At the RPBE//rev-vdW-DF2 level, the reaction CH3OH* → CH2OH* + H* on Ru(10-15) precovered with 0.6 p-cymene per nm² (1.69 nm² cell, cymene: p-cymene) (remark: the search may have missed a lower arrangement of the layer) shows an activation barrier from the adsorbed reactant of 0.68 eV and a reverse activation barrier from the separately adsorbed products of 0.98 eV.
According to rev-vdW-DF2, SiCl4* dissociation into SiCl3* and Cl* on Si-terminated TaSi2(10-12) with 15.7 preadsorbed F atoms per nm² (1.53 nm² cell) (remark: this method missed its lab check on clean surfaces' barriers; the surface itself rearranges; the layer rearranges into a lower form than its reference; the layer has a lower arrangement that the search missed; the barrier may be far too high, as the path may not begin at the reactant's lowest pose; counts from the reactant's rearranged layer; the top may be too high, as its layer is in a higher form than the reactant's; the search may have missed a lower arrangement of the layer; may include a further rebuilding of the surface) has an activation barrier from the adsorbed reactant of 2.07 eV.
At the RPBE//rev-vdW-DF2 level, the reaction Hf(N(CH3)2)3(Cp)* → Hf(CH3NCH2)(N(CH3)2)2(Cp)* + H* on Hf/N-terminated HfN(100) (remark: the reactant is unbound in this method, so this means little) shows an activation barrier from the adsorbed reactant of 1.21 eV.
At the optB88-vdW//rev-vdW-DF2 level, the reaction Al(CH3CH(CH2)CH3)(Me-amd)* → Al(Me-amd)* + CH3CH(CH2)CH3* on Al-terminated NiAl(100) (Me-amd: N,N'-dimethylacetamidinate) (remark: the same calculation in rev-vdW-DF2 missed its lab check) shows an activation barrier from the adsorbed reactant of 1.66 eV.
According to rev-vdW-DF2, the bond-breaking step that turns adsorbed CH3C(CH2)NCCH3 into adsorbed CH3CNC(CH2)CH2 plus hydrogen adatom on Co/Si-terminated CoSi2(110) (remark: this method missed its lab check; the surface itself rearranges) has an activation barrier from the adsorbed reactant of 0.63 eV.
According to optB88-vdW//rev-vdW-DF2, the reaction Ir(C2H4)2(Cp)* → Ir(C2H4)(Cp)* + C2H4* on Ir(211) precovered with 7.7 O per nm² (1.82 nm² cell) (remark: the same calculation in rev-vdW-DF2 missed its lab check on clean surfaces' barriers) has an activation barrier from the adsorbed reactant of 0.79 eV and an energy of the transition state relative to the gas-phase reactant of -1.40 eV.
According to RPBE//rev-vdW-DF2, CH3OH* decomposition to CH2OH* and H* on the (111) face of rhodium carrying 1.9 acetylacetonate groups per square nanometer (1.57 nm² cell, acac: acetylacetonate) (remark: the barrier may be too high, as the path starts above the reactants' lowest state) has an activation barrier from the adsorbed reactant of 0.79 eV and a reverse activation barrier from the separately adsorbed products of 0.41 eV.
At the rev-vdW-DF2 level, the surface reaction SiH2Cl2(a) → SiH2Cl(a) + Cl(a) on the Si termination of NiSi2(111) in the presence of 15.6 preadsorbed Si atoms per nm² (1.15 nm² cell) (remark: this method missed its lab check on clean surfaces' barriers) shows an activation barrier from the adsorbed reactant of 0.57 eV, an energy of the transition state relative to the gas-phase reactant of 0.26 eV and an energy of the transition state less that on the clean surface, both relative to the gas of 0.03 eV.
At the r²SCAN+rVV10//rev-vdW-DF2 level, the reaction MoO2Cl2* → MoOCl2* + O* on Mo(321) precovered with 5.4 Al per nm² (1.11 nm² cell) (remark: the same calculation in rev-vdW-DF2 missed its lab check on clean surfaces' barriers; it may split as it lands) shows an activation barrier from the adsorbed reactant of 0.49 eV.
At the rev-vdW-DF2 level, the reaction Ru(C6H6)(chd)* → Ru(C6H6)* + chd* on Al/Ru-terminated RuAl(110) (chd: 1,3-cyclohexadiene) (remark: this method missed its lab check; the path may rise further; only an estimate, as no saddle converged) shows an activation barrier from the adsorbed reactant of 1.39 eV and an energy of the transition state relative to the gas-phase reactant of 0.28 eV.
At the r²SCAN+rVV10//rev-vdW-DF2 level, the reaction Mo(HN(CH3)2)(N(CH3)2)2(NH2)* → Mo(N(CH3)2)2(NH2)* + HN(CH3)2* on Mo/N-terminated β-Mo2N(001) (remark: the same calculation in rev-vdW-DF2 missed its lab check; may include the slab's own magnetism; the program warned about an electronic state; only an estimate, as no saddle converged) shows an activation barrier from the adsorbed reactant of 0.66 eV.
At the optB88-vdW//rev-vdW-DF2 level, CH3CHCH2NCH3* → CH3CHCHNCH3* + H*, Al/Cu-terminated θ-CuAl2(101) (remark: the same calculation in rev-vdW-DF2 missed its lab check; the surface itself rearranges) shows an activation barrier from the adsorbed reactant of 1.10 eV.
According to RPBE//rev-vdW-DF2, the reaction Ni(iPr-amd)2* → Ni(iPr-amd)* + iPr-amd* on Ni/Si-terminated NiSi(111) precovered with 2.6 H per nm² (1.54 nm² cell, iPr-amd: N,N'-diisopropylacetamidinate) (remark: the layer rearranges into a higher form than its reference, and a lower one may exist) has an activation barrier from the adsorbed reactant of 0.01 eV.
At the rev-vdW-DF2 level, SiH3Cl* → SiH2Cl* + H* on Ru/Si-terminated RuSi(110) (CsCl-type) with 14.4 Si per nm² already adsorbed (0.97 nm² cell) (remark: this method missed its lab check on clean surfaces' barriers) shows an activation barrier from the adsorbed reactant of 0.74 eV and an energy of the transition state relative to the gas-phase reactant of 0.42 eV.
At the r²SCAN+rVV10//rev-vdW-DF2 level, the HfSi(210) surface reaction SiClF2* → SiF2* + Cl* (Si-terminated slab, cell edges b < c < a) (remark: the same calculation in rev-vdW-DF2 missed its lab check) shows an activation barrier from the adsorbed reactant of 0.13 eV.
At the rev-vdW-DF2 level, the reaction SiH3N(CH3)2* → SiH2N(CH3)2* + H* on Ni-terminated δ-Ni2Si(100) (axes b < a < c) precovered with 13.4 Si per nm² (1.05 nm² cell) (remark: this method missed its lab check on clean surfaces' barriers; the surface itself rearranges) shows an activation barrier from the adsorbed reactant of 0.52 eV and an energy of the transition state relative to the gas-phase reactant of -0.48 eV.